Computed values

Compound  Method  Remark  Result
glassy Si₀.₇₇Y₀.₂₃O₀.₈₀₉N₀.₇₁₇  r2SCAN+rVV10  a learned potential made the glass  harmonic heat capacity at 100 K 0.196 kJ/(kg K); harmonic heat capacity at 150 K 0.322 kJ/(kg K); harmonic heat capacity at 200 K 0.430 kJ/(kg K); harmonic heat capacity at 250 K 0.520 kJ/(kg K); harmonic heat capacity at 300 K 0.595 kJ/(kg K); harmonic heat capacity at 400 K 0.705 kJ/(kg K)
amorphous Fe48Co40P12  DFT (r2SCAN)  a learned potential made the glass  harmonic heat capacity at 500 K 0.445 kJ/(kg K); harmonic heat capacity at 600 K 0.449 kJ/(kg K)
glassy (HfO₂)₀.₈₄₄(Al₂O₃)₀.₁₅₆  r2SCAN+rVV10  a learned potential made the glass  harmonic heat capacity at 100 K 0.122 kJ/(kg K); harmonic heat capacity at 150 K 0.187 kJ/(kg K); harmonic heat capacity at 200 K 0.240 kJ/(kg K); harmonic heat capacity at 250 K 0.281 kJ/(kg K); harmonic heat capacity at 300 K 0.312 kJ/(kg K); harmonic heat capacity at 400 K 0.352 kJ/(kg K)
glassy (SiO₂)₀.₅₉₅(B₂O₃)₀.₁₃₁(MgO)₀.₂₁₄(Al₂O₃)₀.₀₆  r2SCAN+rVV10  a learned potential made the glass  harmonic heat capacity at 100 K 0.285 kJ/(kg K); harmonic heat capacity at 150 K 0.448 kJ/(kg K); harmonic heat capacity at 200 K 0.585 kJ/(kg K); harmonic heat capacity at 250 K 0.700 kJ/(kg K); harmonic heat capacity at 300 K 0.795 kJ/(kg K); harmonic heat capacity at 400 K 0.940 kJ/(kg K)